optB88-vdW//rev-vdW-DF2 run on hydrogen atom transfer from adsorbed cyclo[CH2CH2CHCHCH] to the N/Ti-terminated TiN(100) surface to leave adsorbed cyclopentadiene (remark: the same calculation in rev-vdW-DF2 missed its lab check) finished: activation barrier from the adsorbed reactant = 1.18 eV
optB88-vdW//rev-vdW-DF2 run on the reaction CH3C(O)CHC(O)CH2O* → CH3C(O)CHC(O)CHO* + H* on Cu(111) (remark: the same calculation in rev-vdW-DF2 missed its lab check) finished: activation barrier from the adsorbed reactant = 0.94 eV
rev-vdW-DF2 run on surface reaction cyclo[C(C)CCHCHCH]* → CCHCHCHCC* over the Al/Ni-terminated (110) plane of NiAl (remark: this method missed its lab check) finished: activation barrier from the adsorbed reactant = 0.64 eV
optB88-vdW//rev-vdW-DF2 run on the reaction Ir(CH2CHCH2)2(CH2CHCH)* → Ir(CH2CHCH2)2* + CH2CHCH* on Ir(211) (remark: the same calculation in rev-vdW-DF2 missed its lab check) finished: activation barrier from the adsorbed reactant = 0.18 eV
rev-vdW-DF2 run on the reaction Al(CH3)I2* → Al(CH3)I* + I* on Al-terminated Al3Ta(110) (remark: this method missed its lab check) finished: activation barrier from the adsorbed reactant = 0.32 eV, energy of the transition state relative to the gas-phase reactant = -1.87 eV
r²SCAN+rVV10//rev-vdW-DF2 run on CH3CCH3_ads → CH3CCH2_ads + H_ads on aluminum-terminated Al3Ti(110) (remark: the same calculation in rev-vdW-DF2 missed its lab check) finished: activation barrier from the adsorbed reactant = 1.22 eV
RPBE//rev-vdW-DF2 run on reaction Ru(cymene)(chd)* → Ru(chd)* + cymene* on Ru(0001) precovered with 10.1 H per nm², 1.59 nm² cell, chd: 1,3-cyclohexadiene, cymene: p-cymene (remark: the search may have missed a lower arrangement of the layer; the path may rise further; only an estimate, as no saddle converged; the reactant is unbound in this method, so this means little) finished: activation barrier from the adsorbed reactant = 0.99 eV
RPBE//rev-vdW-DF2 run on decomposition of surface-bound CH3N(CH)CH2 to surface-bound CH3NCH2 and CH on aluminum-terminated RuAl(100) finished: activation barrier from the adsorbed reactant = 0.96 eV
r²SCAN+rVV10//rev-vdW-DF2 run on elementary step SiH3SiH2* + * → SiH3* + SiH2* on W(110) (remark: the same calculation in rev-vdW-DF2 missed its lab check; an adsorbate has partly split; the path may rise further; the barrier may be far too high, as the path may not begin at the reactant's lowest pose; only an estimate, as no saddle converged; further bonds break past the saddle) finished: activation barrier from the adsorbed reactant = 2.50 eV
r²SCAN+rVV10//rev-vdW-DF2 run on SiH2Br(ads) → SiH2(ads) + Br(ads) on TiSi(210) (Si termination, b < c < a setting) (remark: the same calculation in rev-vdW-DF2 missed its lab check) finished: activation barrier from the adsorbed reactant = 0.09 eV
optB88-vdW//rev-vdW-DF2 run on splitting of surface-bound NH into adsorbed hydrogen and nitrogen atoms on Si-terminated NbSi2(10-12) (remark: the same calculation in rev-vdW-DF2 missed its lab check; the surface itself rearranges) finished: activation barrier from the adsorbed reactant = 1.48 eV
optB88-vdW//rev-vdW-DF2 run on the reaction CHC* → CH* + C* on Co/Si-terminated CoSi2(110) (remark: the same calculation in rev-vdW-DF2 missed its lab check) finished: activation barrier from the adsorbed reactant = 1.59 eV
rev-vdW-DF2 run on the reaction CH3CH2CH3* → CH3CH2CH2* + H* on Al/Co-terminated CoAl(110) (remark: this method missed its lab check) finished: activation barrier from the adsorbed reactant = 0.61 eV, energy of the transition state relative to the gas-phase reactant = 0.26 eV
optB88-vdW//rev-vdW-DF2 run on CH3C(CH3)O* decomposition to CH3CCH3* + O* on the Si termination of C49-TiSi2(021) in the a < c < b cell setting (remark: the same calculation in rev-vdW-DF2 missed its lab check; the surface itself rearranges) finished: activation barrier from the adsorbed reactant = 0.51 eV
r²SCAN+rVV10//rev-vdW-DF2 run on dissociation of Mo(N(CH3)2)2* into Mo(N(CH3)2)* and N(CH3)2* on Mo(111) (remark: the same calculation in rev-vdW-DF2 missed its lab check) finished: activation barrier from the adsorbed reactant = 0.53 eV
optB88-vdW//rev-vdW-DF2 run on CH3NH_ads → CH2NH_ads + H_ads on silicon-terminated Mo3Si(110) (remark: the same calculation in rev-vdW-DF2 missed its lab check) finished: activation barrier from the adsorbed reactant = 1.15 eV
rev-vdW-DF2 run on dissociation of adsorbed CH3C(CH2)(CH3)N into CH3C(CH2)CH3* and N* on Si-terminated t-MoSi2(112) (tetragonal) (remark: this method missed its lab check; the surface itself rearranges) finished: activation barrier from the adsorbed reactant = 0.80 eV
optB88-vdW//rev-vdW-DF2 run on the reaction CH3C(O)CHC(CH2)O* → CH3C(O)CHCCH2* + O* on Al/Ir-terminated IrAl(110) (remark: the same calculation in rev-vdW-DF2 missed its lab check) finished: activation barrier from the adsorbed reactant = 0.97 eV
r²SCAN+rVV10//rev-vdW-DF2 run on reaction Rh(MeCp)* → Rh(cyclo[C(CH2)CHCHCHCH])* + H* on Rh(211) (remark: the same calculation in rev-vdW-DF2 missed its lab check; the slab's lower magnetic state isn't used) finished: activation barrier from the adsorbed reactant = 0.57 eV
optB88-vdW//rev-vdW-DF2 run on reaction Al(dmap)I2* → AlI2* + dmap* on Al-terminated θ-CuAl2(001), dmap: 1-dimethylamino-2-propoxide (remark: the same calculation in rev-vdW-DF2 missed its lab check; DFT didn't follow the whole path) finished: activation barrier from the adsorbed reactant = 1.20 eV, energy of the transition state relative to the gas-phase reactant = -1.07 eV
r²SCAN+rVV10//rev-vdW-DF2 run on the reaction SiCl3OCH(CH2N(CH3)2)(CH3)* → SiCl2OCH(CH2N(CH3)2)(CH3)* + Cl* on Ni/Si-terminated NiSi(111) (remark: the same calculation in rev-vdW-DF2 missed its lab check; it probably has a faster way to split) finished: activation barrier from the adsorbed reactant = 1.07 eV, energy of the transition state relative to the gas-phase reactant = -0.64 eV
r²SCAN+rVV10//rev-vdW-DF2 run on decomposition of surface-bound SiFI3 to SiFI2* and I* on Ru/Si-terminated CsCl-type RuSi (110) (remark: the same calculation in rev-vdW-DF2 missed its lab check; the saddle is mainly another motion than the bond's breaking) finished: activation barrier from the adsorbed reactant = 0.08 eV, energy of the transition state relative to the gas-phase reactant = -1.12 eV
RPBE//rev-vdW-DF2 run on the reaction SiClF2* → SiClF* + F* on Si-terminated MnP-type RhSi(011) (axes b < a < c) finished: activation barrier from the adsorbed reactant = 0.29 eV
rev-vdW-DF2 run on reaction Ni(tmeda)Cl* → Ni(tmeda)* + Cl* on Si-terminated NiSi2(111), tmeda: tetramethylethylenediamine (remark: this method missed its lab check; the barrier may be far too high, as the path may not begin at the reactant's lowest pose) finished: activation barrier from the adsorbed reactant = 0.52 eV